Computed values

Within RPA@r2SCAN, Sr2PdH4 (I4/mmm) is found to have a ΔE_f of -0.60 eV/atom. Y2Cl2IBr3 (P1) was studied in PET-OMat-S+D3(BJ) (machine-learned potential), where its ΔE_f equals -2.25 eV/atom. Within PBEsol, orthorhombic CrAu2 (Fmmm, No. 69) is found to have a ΔE_f of 0.08 eV/atom. Within SevenNet-0 (machine-learned potential), rhombohedral SbAsP6 (R3, No. 146) (remark: doubtful: it relaxed to a cell whose proportions differ from the given one's by over 8%) is found to have a ΔE_f of 0.04 eV/atom. Within WC, SrPtAl2 (R3m) (remark: doubtful: it includes the strain energy of another functional's geometry) is found to have a ΔE_f of -0.73 eV/atom. trigonal ZrTiNbN3 (P3m1, No. 156) was studied in PBEsol, where its ΔE_f equals -1.66 eV/atom. TiNbAl (P63/mmc) was studied in PET-MAD-S 1.6 (machine-learned potential), where its ΔE_f equals -0.37 eV/atom. orthorhombic Ga3SbNAs3 (Amm2, No. 38) was studied in r2SCAN, where its ΔE_f equals 0.04 eV/atom. Within r2SCAN+D3(BJ)-ATM, tetragonal ScAgTe2 (P-42_1m, No. 113) is found to have a ΔE_f of -0.93 eV/atom. Within LDA, K2ZnZrS4 (P2/m) is found to have a ΔE_f of -1.41 eV/atom. Within r2SCAN+D3(BJ)-ATM, monoclinic Mg4SnZnO6 (C2/m, No. 12) is found to have a ΔE_f of -2.28 eV/atom. rhombohedral Cd2HgZn2S5 (R3m, No. 160) was studied in r2SCAN, where its ΔE_f equals -0.74 eV/atom.